r2SCAN, at 300 K with vibrations gives Al10 Ba3 O20 Ti1 (C2/m) a mean atomic volume at T = 300 K (r²SCAN, lattice vibrations included) of 12.52 Å³/atom.
ensemble Monte Carlo (on r2SCAN's valleys corrected by HSE06, with an input set by hand) predicts that Ba1 Bi2 O6 (P-31m) (bands: hse06, direction: fastest, kelvin: 300, field: 100, length: 50, deformation: 0.5) (remark: with an input chosen by hand) has an electron peak velocity v$_{peak}$ of 1.67 10⁷ cm/s, an E-field to attain 90% of max. electron velocity of 380 kV/cm, a drift velocity of electrons in an electric field of 100 kV/cm of 0.67 10⁷ cm/s, an average carrier energy for electrons under a 100 kV/cm applied field of 0.052 eV, an average electron velocity over the first 50 nm at 100 kV/cm of 0.64 10⁷ cm/s and a Monte Carlo electron mobility along the field of 84 cm²/Vs.
r2SCAN predicts that As2 Bi4 S3 (P-3m1) has an electron-phonon coupling strength calculated with r2SCAN at a hole concentration of 0.05 per atom of 0.99, a logarithmic average phonon frequency ω$_{log}$ at 0.05 holes per atom in r2SCAN of 9.4 meV, a superconducting critical temperature T$_c$ at a hole doping of 0.05 per atom (anisotropic theory, r2SCAN) of 8.0 K and a SC transition temperature (r2SCAN, hole-doped, 0.05 h⁺/atom) of 7.3 K.
r2SCAN+rVV10 gives As3 In5 S3 (Pmm2) a ΔH$_f$ of -0.49 eV atom⁻¹.